Task: estimate the r²SCAN result for Zn2CdSnO4 (P3m1).
Answer: mass density 6.106 g/cm^3, mean nearest-neighbour (NN) spacing 2.075 angstrom, unit-cell parameter a 3.373 angstrom, cell length c 11.76 angstrom and average Sn-site bond length (4 nearest neighbors) 2.310 angstrom

Task: estimate the r²SCAN result for La2SiO5 (C2/c) (+3% biaxial strain in the (001) plane).
Answer: strain energy 13.32 meV per atom and mean biaxial stress (tension positive) 4.403 GPa

Q: What does HSE06 give for magnesium boronitride (P4/mmm) (+1% isotropic strain within the (001) plane)?
A: The energy at which optical absorption first reaches 10 per micrometre is 4.620 eV, the reflectivity R(λ = 589 nm) is 12.46 %, the refractive index at 589 nm is 2.090, the 589 nm extinction coefficient is 0.033, the refractive index at 193 nm is 2.318 and the 193 nm extinction coefficient is 0.489.

Q: What does r²SCAN give for CuZnCa2O4 (Cmmm)?
A: The D(E) averaged from about 0.2 eV below to about 0.2 eV above EF is 0.078 states/eV per atom.